DFT results

We ran r2SCAN+D3(BJ)-ATM on a (110)-oriented InAgLa4 surface (space group P4/mmm) (11.1 Å slab) and found that its work function is 3.08 eV.
We ran PBEsol on a (110)-oriented Au2SrGe2 surface (space group P4/nmm) (8.9 Å slab) and found that its work function is 3.95 eV.
When a (100)-oriented ordered Hf0.5Zr0.5TaSi surface (space group I4mm) (5.7 Å slab) is calculated with rev-vdW-DF2, the work function is 4.24 eV.
When a (001)-cut slab of NiIr2Ge4 (thickness t ≈ 11 Å (ordered-cell indices), Co substitution at the outermost Ir sites) is calculated with HISS, the work function is 4.75 eV.